First-principles data

compound & symmetry & case & theory & remark & electron work function [eV] \\
\hline
TeSe(010) slab & #19 & thickness t = 13.1 Å & DFT-r2SCAN & - & 5.0 \\
RuNi5(001) slab & #59 & thickness t = 10.0 Å & HISS & - & 4.1 \\
CrZrCN(11-20) slab & #160 & thickness t = 4.7 Å & HSE12s & not the ground state; doubtful: this k-mesh is coarse for a metal & 3.7 \\
NiCu(001) slab & #12 & thickness t = 17.0 Å & DFT-PBEsol & - & 4.7 \\